orthorhombic AlGaSSe<sub>2</sub> (Pmm2, orthorhombic), 2/2 superlattice
functional: PET-OMat-S (machine-learned potential)
isotropic shear modulus μ (Hill approximation): 18.69 GPa
Young's modulus (Voigt–Reuss–Hill average): 45.53 GPa
Poisson's ratio (Voigt–Reuss–Hill average): 0.218
longitudinal acoustic velocity (polycrystalline average): 3.936 km s⁻¹
polycrystalline transverse sound velocity: 2.364 km s⁻¹
Debye temperature from elastic constants: 254.9 K

monoclinic Sn<sub>3</sub>Pb<sub>3</sub>Se<sub>2</sub>Te<sub>4</sub> (Pm, monoclinic)
functional: HSEsol
computed band-gap energy: 0.28 eV

tetragonal Cs<sub>2</sub>Cd<sub>2</sub>PBi (P4mm, tetragonal)
functional: PBEsol
E<sub>f</sub>: -0.31 eV atom⁻¹

FeCoRuGe (F-43m), 1 + 1 superlattice
functional: HSE06
average volume per atom: 12.6 Å3/atom

Pt2Rh2CuAl3 (Pmmm), 3 + 3 superlattice
functional: r2SCAN
crystallographic density D<sub>x</sub>: 11.32 g/cm³
average nearest-neighbour interatomic distance: 2.563 Å
length of lattice vector a: 3.230 Å
lattice parameter b: 8.191 Å
lattice parameter c: 12.31 Å
mean separation ⟨d⟩ between rhodium and its 8 closest neighbors: 2.595 Å

Z-phase NbCrN
functional: HSE06
remark: doubtful: it includes the strain energy of another functional's geometry
E<sub>f</sub>: -0.55 eV atom⁻¹

Lu6Al2CO (P4/mmm), 1 + 1 superlattice
functional: PBEsol
E<sub>f</sub>: -0.93 eV atom⁻¹

hexagonal intermetallic Hf<sub>2</sub>OsAl<sub>3</sub> (P6<sub>3</sub>/mmc, hexagonal)
functional: MS0
average volume per atom: 16.5 Å3/atom

cubic intermetallic Ti<sub>6</sub>NiPt (F4<sub>1</sub>32, cubic), 2/2 superlattice
functional: WC
remark: doubtful: it includes the strain energy of another functional's geometry
E<sub>f</sub>: -0.43 eV atom⁻¹

Ag2Y2Sr2SeSTe4 (Amm2)
functional: r2SCAN
electron band mass: 0.52 mₑ

GePoS (P21/m)
functional: OFR2
density of states N(E) averaged over approximately E<sub>F</sub> ± 0.4 eV: 0.495 states/eV per atom

TiMn2B (Cmcm)
functional: PBEsol
average volume per atom: 10.3 Å3/atom

cubic antiperovskite Sr3SiO (Pm-3m)
functional: PBEsol
isotropic shear modulus μ (Hill approximation): 41.06 GPa
Young's modulus (Voigt–Reuss–Hill average): 97.71 GPa
elastic stiffness c11: 110.4 GPa
elastic stiffness c12: 23.55 GPa
elastic stiffness c44: 39.56 GPa
maximum zone-centre phonon frequency ω<sub>max</sub> of the modelled cell: 284.2 1/cm

rhombohedral MnAsTe<sub>2</sub> (R-3m, rhombohedral), 2/2 superlattice
functional: r2SCAN
computed band-gap energy: 0.00 eV

Po<sub>3</sub>Bi<sub>2</sub>, sheet, parallel bilayer, Po-on-Po stacking
functional: HSE06+D3
ionization energy: 4.88 eV

tetragonal manganese cobalt ruthenium antimonide (MnCoRu<sub>4</sub>Sb<sub>2</sub>) (P4/mmm, tetragonal), 1/1 superlattice
functional: PBEsol
computed band-gap energy: 0.00 eV